Simulation summary

indium gallium oxide (amorphous, 1 In per 5 Ga), O atom (bonded to 1 In and 2 Ga; 3.01 Å from the defect) at an O vacancy (charge 0; the missing O was bonded to 1 In and 2 Ga; nearest metals Ga at 1.5 Å, Ga at 1.7 Å, In at 2.2 Å, Ga at 3.5 Å and Ga at 3.6 Å) by r2SCAN (remark: not checked against measurements; a learned potential made the glass; with the core hole its sign may differ) → initial-state chemical shift of the O 1s binding energy from its mean in the defect-free film -0.41 eV, O 1s binding energy shift in the initial-state approximation, relative to the same atom without the defect 0.04 eV
amorphous InGaZnO_x (In/Ga/Zn molar ratio 1/3/6), O atom (bonded to 1 In and 3 Zn; 3.49 Å from the defect) at an O vacancy (charge +2; the missing O was bonded to 4 Zn; nearest metals Zn at 2.1 Å, Zn at 2.6 Å, Zn at 2.8 Å, Zn at 2.9 Å and Ga at 3.5 Å) by r2SCAN (remark: not checked against measurements; a learned potential made the glass; without the cell's charged background, about 0.2 eV higher per unit of positive charge; with the core hole its sign may differ) → initial-state chemical shift of the O 1s binding energy from its mean in the defect-free film 0.50 eV, O 1s binding energy shift in the initial-state approximation, relative to the same atom without the defect 0.27 eV
amorphous InGaZnO_x (In/Ga/Zn molar ratio 2/1/2), O atom (bonded to 3 In and 1 Zn; 2.97 Å from the defect) at interstitial H (charge -1; as a hydroxyl; nearest metals In at 2.7 Å, Zn at 2.7 Å, Zn at 2.7 Å, Ga at 2.9 Å and Zn at 3.0 Å) by r2SCAN (remark: not checked against measurements; a learned potential made the glass; metals trap two of the electrons, and in HSE06 such forms are almost never as stable as charge +1; includes a lasting rearrangement of the glass; without the cell's charged background, about 0.2 eV higher per unit of positive charge; with the core hole its sign may differ) → initial-state chemical shift of the O 1s binding energy from its mean in the defect-free film -0.56 eV, O 1s binding energy shift in the initial-state approximation, relative to the same atom without the defect -0.02 eV
indium zinc oxide (amorphous, 1 In per 1 Zn), O atom (bonded to 2 In and 1 Zn; to 2 In and 2 Zn without the defect; 2.97 Å from the defect) at an O vacancy holding two H (charge 0; as two H on metals; the missing O was bonded to 2 In and 2 Zn; nearest metals Zn at 2.0 Å, In at 2.1 Å, Zn at 2.5 Å, In at 2.7 Å and In at 3.4 Å) by r2SCAN (remark: not checked against measurements; a learned potential made the glass; the structure isn't a minimum in HSE06; with the core hole its sign may differ) → initial-state chemical shift of the O 1s binding energy from its mean in the defect-free film -0.31 eV, O 1s binding energy shift in the initial-state approximation, relative to the same atom without the defect -0.20 eV
amorphous InGaZnO_x (In/Ga/Zn molar ratio 2/1/3), O atom (bonded to 2 In and 1 Zn; 2.92 Å from the defect) at interstitial H (charge -1; as a hydroxyl; nearest metals Zn at 2.6 Å, Zn at 2.6 Å, In at 2.6 Å, In at 2.8 Å and In at 2.8 Å) by r2SCAN (remark: not checked against measurements; a learned potential made the glass; it may ionize in a larger cell; metals trap two of the electrons, and in HSE06 such forms are almost never as stable as charge +1; includes a lasting rearrangement of the glass; without the cell's charged background, about 0.2 eV higher per unit of positive charge; with the core hole its sign may differ) → initial-state chemical shift of the O 1s binding energy from its mean in the defect-free film -0.39 eV, O 1s binding energy shift in the initial-state approximation, relative to the same atom without the defect -0.03 eV
amorphous In-Ga-Zn oxide (In:Ga:Zn = 10:1:1), O atom (bonded to 3 In and 1 Ga; 3.91 Å from the defect) at an O vacancy (charge +2; the missing O was bonded to 2 In and 1 Ga; nearest metals Ga at 2.1 Å, In at 2.4 Å, In at 2.4 Å, Zn at 2.9 Å and In at 3.5 Å) by r2SCAN (remark: not checked against measurements; a learned potential made the glass; without the cell's charged background, about 0.2 eV higher per unit of positive charge; with the core hole its sign may differ) → initial-state chemical shift of the O 1s binding energy from its mean in the defect-free film 0.17 eV, O 1s binding energy shift in the initial-state approximation, relative to the same atom without the defect 0.02 eV
amorphous InGaZnO_x (In/Ga/Zn molar ratio 3/2/1), O atom (bonded to 1 In, 1 Ga and 2 Zn; 2.83 Å from the defect) at interstitial H (charge -1; as H on metal; nearest metals Zn at 1.7 Å, Zn at 1.8 Å, Ga at 3.1 Å, Zn at 3.1 Å and Ga at 3.2 Å) by r2SCAN (remark: not checked against measurements; a learned potential made the glass; usually not the lowest form at this charge; without the cell's charged background, about 0.2 eV higher per unit of positive charge; with the core hole its sign may differ) → initial-state chemical shift of the O 1s binding energy from its mean in the defect-free film 0.32 eV, O 1s binding energy shift in the initial-state approximation, relative to the same atom without the defect -0.23 eV
indium zinc oxide (amorphous, 1 In per 5 Zn), O atom (bonded to 1 In and 3 Zn; 2.85 Å from the defect) at interstitial H (charge -1; as H on metal; nearest metals Zn at 1.7 Å, Zn at 1.7 Å, Zn at 1.7 Å, Zn at 3.3 Å and Zn at 3.4 Å) by r2SCAN (remark: not checked against measurements; a learned potential made the glass; usually not the lowest form at this charge; without the cell's charged background, about 0.2 eV higher per unit of positive charge; with the core hole its sign may differ) → initial-state chemical shift of the O 1s binding energy from its mean in the defect-free film -0.36 eV, O 1s binding energy shift in the initial-state approximation, relative to the same atom without the defect -0.05 eV
gallium zinc oxide (amorphous, 1 Ga per 5 Zn), O atom (bonded to 2 Ga and 1 Zn; 3.02 Å from the defect) at an O vacancy (charge 0; the missing O was bonded to 2 Ga and 1 Zn; nearest metals Ga at 1.6 Å, Ga at 1.8 Å, Zn at 2.5 Å, Zn at 3.0 Å and Zn at 3.4 Å) by r2SCAN (remark: not checked against measurements; a learned potential made the glass; with the core hole its sign may differ) → initial-state chemical shift of the O 1s binding energy from its mean in the defect-free film -0.42 eV, O 1s binding energy shift in the initial-state approximation, relative to the same atom without the defect -0.24 eV
amorphous InGaZnO_x (In/Ga/Zn molar ratio 1/1/4), O atom (bonded to 1 In and 3 Zn; 2.88 Å from the defect) at an O vacancy holding one H (charge -1; as H on metal; the missing O was bonded to 1 Ga and 2 Zn; nearest metals Zn at 1.4 Å, Ga at 1.8 Å, Zn at 2.0 Å, Zn at 3.4 Å and In at 3.6 Å) by r2SCAN (remark: not checked against measurements; a learned potential made the glass; it may ionize in a larger cell; metals trap two of the electrons, and in HSE06 such forms are almost never as stable as charge +1; without the cell's charged background, about 0.2 eV higher per unit of positive charge; with the core hole its sign may differ) → initial-state chemical shift of the O 1s binding energy from its mean in the defect-free film -0.38 eV, O 1s binding energy shift in the initial-state approximation, relative to the same atom without the defect -0.08 eV
indium gallium oxide (amorphous, 1 In per 1 Ga), O atom (bonded to 1 In and 2 Ga; 2.94 Å from the defect) at an O vacancy holding one H (charge +1; as H on metal; the missing O was bonded to 1 In and 2 Ga; nearest metals Ga at 1.6 Å, In at 2.1 Å, Ga at 2.1 Å, In at 3.5 Å and Ga at 3.7 Å) by r2SCAN (remark: not checked against measurements; a learned potential made the glass; without the cell's charged background, about 0.2 eV higher per unit of positive charge; with the core hole its sign may differ) → initial-state chemical shift of the O 1s binding energy from its mean in the defect-free film 0.35 eV, O 1s binding energy shift in the initial-state approximation, relative to the same atom without the defect -0.09 eV
gallium zinc oxide (amorphous, 2 Ga per 1 Zn), O atom (bonded to 2 Ga and 2 Zn; 3.72 Å from the defect) at an O vacancy with one H 3.5 Å away (charge -1; as H on metal; the missing O was bonded to 2 Ga and 1 Zn; the metals nearest to the vacant site are Ga at 1.3 Å, Ga at 1.8 Å, Zn at 2.1 Å, Ga at 3.2 Å and Ga at 3.5 Å) by r2SCAN (remark: not checked against measurements; a learned potential made the glass; metals trap two of the electrons; without the cell's charged background, about 0.2 eV higher per unit of positive charge; with the core hole its sign may differ) → initial-state chemical shift of the O 1s binding energy from its mean in the defect-free film 0.23 eV, O 1s binding energy shift in the initial-state approximation, relative to the same atom without the defect -0.11 eV
non-crystalline In₂O₃, O atom (bonded to 4 In; 2.65 Å from the defect) at an O vacancy with one H 2.8 Å away (charge -1; as H on metal; the missing O was bonded to 4 In; the metals nearest to the vacant site are In at 1.8 Å, In at 2.1 Å, In at 2.1 Å, In at 2.6 Å and In at 3.7 Å) by r2SCAN (remark: not checked against measurements; a learned potential made the glass; it may ionize in a larger cell; metals trap two of the electrons, and in HSE06 such forms are almost never as stable as charge +1; without the cell's charged background, about 0.2 eV higher per unit of positive charge; with the core hole its sign may differ) → initial-state chemical shift of the O 1s binding energy from its mean in the defect-free film 0.32 eV, O 1s binding energy shift in the initial-state approximation, relative to the same atom without the defect 0.04 eV
non-crystalline InGaZnO₄, O atom (bonded to 3 In and 1 Zn; 3.48 Å from the defect) at interstitial H (charge +1; as a hydroxyl; nearest metals Zn at 2.6 Å, In at 2.6 Å, Ga at 2.6 Å, In at 2.7 Å and Zn at 2.8 Å) by r2SCAN (remark: not checked against measurements; a learned potential made the glass; includes a lasting rearrangement of the glass; without the cell's charged background, about 0.2 eV higher per unit of positive charge; with the core hole its sign may differ) → initial-state chemical shift of the O 1s binding energy from its mean in the defect-free film -0.38 eV, O 1s binding energy shift in the initial-state approximation, relative to the same atom without the defect -0.21 eV
amorphous Ga-Zn oxide (Ga:Zn = 1:1), O atom (bonded to 2 Ga and 2 Zn; 2.67 Å from the defect) at interstitial H (charge -1; as H on metal; nearest metals Zn at 1.6 Å, Zn at 1.8 Å, Ga at 2.8 Å, Zn at 2.9 Å and Zn at 2.9 Å) by r2SCAN (remark: not checked against measurements; a learned potential made the glass; usually not the lowest form at this charge; without the cell's charged background, about 0.2 eV higher per unit of positive charge; with the core hole its sign may differ) → initial-state chemical shift of the O 1s binding energy from its mean in the defect-free film 0.52 eV, O 1s binding energy shift in the initial-state approximation, relative to the same atom without the defect -0.22 eV
amorphous In-Zn oxide (In:Zn = 1:2), O atom (bonded to 1 In and 3 Zn; 3.37 Å from the defect) at interstitial H (charge -1; as H on metal; nearest metals Zn at 1.6 Å, Zn at 1.8 Å, Zn at 2.5 Å, In at 2.9 Å and Zn at 3.3 Å) by r2SCAN (remark: not checked against measurements; a learned potential made the glass; usually not the lowest form at this charge; without the cell's charged background, about 0.2 eV higher per unit of positive charge; with the core hole its sign may differ) → initial-state chemical shift of the O 1s binding energy from its mean in the defect-free film 0.18 eV, O 1s binding energy shift in the initial-state approximation, relative to the same atom without the defect 0.02 eV
indium zinc oxide (amorphous, 5 In per 1 Zn), O atom (bonded to 4 In; 3.61 Å from the defect) at interstitial H (charge +1; as a hydroxyl; nearest metals In at 2.6 Å, In at 2.7 Å, In at 2.8 Å, In at 2.9 Å and In at 3.1 Å) by r2SCAN (remark: not checked against measurements; a learned potential made the glass; without the cell's charged background, about 0.2 eV higher per unit of positive charge; with the core hole its sign may differ) → initial-state chemical shift of the O 1s binding energy from its mean in the defect-free film 0.20 eV, O 1s binding energy shift in the initial-state approximation, relative to the same atom without the defect 0.07 eV
amorphous InGaZnO_x (In/Ga/Zn molar ratio 4/1/1), O atom (neighbours Zn at 2.02 Å (which has 4 O), In at 2.08 Å (5 O), In at 2.09 Å (6 O); 2.38 Å from the defect) at interstitial H (charge -1; as H on metal; nearest metals In at 1.8 Å, Zn at 2.0 Å, In at 2.6 Å, Ga at 3.0 Å and Ga at 3.2 Å) by r2SCAN (remark: not checked against measurements; a learned potential made the glass; usually not the lowest form at this charge; without the cell's charged background, about 0.2 eV higher per unit of positive charge; with the core hole its sign may differ) → initial-state chemical shift of the O 1s binding energy from its mean in the defect-free film -0.63 eV, O 1s binding energy shift in the initial-state approximation, relative to the same atom without the defect -0.30 eV
gallium zinc oxide (amorphous, 1 Ga per 2 Zn), O atom (bonded to 1 Ga and 3 Zn; 3.20 Å from the defect) at interstitial H (charge -1; as H on metal; nearest metals Zn at 1.6 Å, Zn at 1.7 Å, Ga at 2.7 Å, Zn at 3.0 Å and Ga at 3.5 Å) by r2SCAN (remark: not checked against measurements; a learned potential made the glass; usually not the lowest form at this charge; includes a lasting rearrangement of the glass; without the cell's charged background, about 0.2 eV higher per unit of positive charge; with the core hole its sign may differ) → initial-state chemical shift of the O 1s binding energy from its mean in the defect-free film 0.44 eV, O 1s binding energy shift in the initial-state approximation, relative to the same atom without the defect 0.01 eV
indium gallium oxide (amorphous, 1 In per 2 Ga), O atom (bonded to 3 Ga; 2.37 Å from the defect) at an O vacancy holding one H (charge +1; as H on metal; the missing O was bonded to 3 Ga; nearest metals Ga at 1.9 Å, Ga at 2.3 Å, Ga at 2.7 Å, Ga at 2.9 Å and Ga at 2.9 Å) by r2SCAN (remark: not checked against measurements; a learned potential made the glass; without the cell's charged background, about 0.2 eV higher per unit of positive charge; with the core hole its sign may differ) → initial-state chemical shift of the O 1s binding energy from its mean in the defect-free film 0.62 eV, O 1s binding energy shift in the initial-state approximation, relative to the same atom without the defect 0.38 eV
gallium zinc oxide (amorphous, 5 Ga per 1 Zn), O atom (bonded to 3 Ga; 3.08 Å from the defect) at an O vacancy with one H 3.9 Å away (charge -1; as H on metal; the missing O was bonded to 2 Ga and 2 Zn; the metals nearest to the vacant site are Ga at 1.4 Å, Ga at 1.7 Å, Ga at 2.1 Å, Ga at 3.0 Å and Ga at 3.6 Å) by r2SCAN (remark: not checked against measurements; a learned potential made the glass; metals trap two of the electrons; without the cell's charged background, about 0.2 eV higher per unit of positive charge; with the core hole its sign may differ) → initial-state chemical shift of the O 1s binding energy from its mean in the defect-free film -0.01 eV, O 1s binding energy shift in the initial-state approximation, relative to the same atom without the defect -0.40 eV
amorphous InGaZnO_x (In/Ga/Zn molar ratio 3/1/1), O atom (bonded to 2 In and 2 Zn; to 2 In and 1 Zn without the defect; 2.62 Å from the defect) at an O vacancy holding one H (charge -1; as H on metal; the missing O was bonded to 2 In and 2 Zn; nearest metals Zn at 1.7 Å, In at 1.9 Å, Zn at 2.2 Å, In at 2.4 Å and Zn at 3.3 Å) by r2SCAN (remark: not checked against measurements; a learned potential made the glass; it may ionize in a larger cell; metals trap two of the electrons, and in HSE06 such forms are almost never as stable as charge +1; without the cell's charged background, about 0.2 eV higher per unit of positive charge; with the core hole its sign may differ) → initial-state chemical shift of the O 1s binding energy from its mean in the defect-free film 0.08 eV, O 1s binding energy shift in the initial-state approximation, relative to the same atom without the defect 0.26 eV
amorphous In-Ga-Zn oxide (In:Ga:Zn = 5:1:6), O atom (bonded to 1 In, 1 Ga and 2 Zn; 2.71 Å from the defect) at an O vacancy holding one H (charge +1; as H on metal; the missing O was bonded to 2 In and 2 Zn; nearest metals Zn at 2.0 Å, In at 2.1 Å, In at 2.1 Å, Ga at 3.7 Å and Ga at 3.7 Å) by r2SCAN (remark: not checked against measurements; a learned potential made the glass; includes a lasting rearrangement of the glass; without the cell's charged background, about 0.2 eV higher per unit of positive charge; with the core hole its sign may differ) → initial-state chemical shift of the O 1s binding energy from its mean in the defect-free film 0.24 eV, O 1s binding energy shift in the initial-state approximation, relative to the same atom without the defect -0.25 eV
amorphous InGaZnO_x (In/Ga/Zn molar ratio 2/3/1), O atom (bonded to 1 Ga and 2 Zn; to 1 Ga and 3 Zn without the defect; 3.55 Å from the defect) at interstitial H (charge -1; as a hydroxyl; nearest metals In at 2.3 Å, Ga at 2.5 Å, Ga at 2.6 Å, Ga at 2.7 Å and Zn at 3.0 Å) by r2SCAN (remark: not checked against measurements; a learned potential made the glass; metals trap two of the electrons, and in HSE06 such forms are almost never as stable as charge +1; includes a lasting rearrangement of the glass; without the cell's charged background, about 0.2 eV higher per unit of positive charge; with the core hole its sign may differ) → initial-state chemical shift of the O 1s binding energy from its mean in the defect-free film -0.28 eV, O 1s binding energy shift in the initial-state approximation, relative to the same atom without the defect -0.71 eV